Crystal & Space group & System & Theory & Substitution energy [eV] \\
\hline
MoCo3Si4 & R3 & Al substituting for Si (next to 6 Co, 1 Mo and 6 Si), 1 in 16 & MACE-MPA-0 (machine-learned potential) & 0.1 \\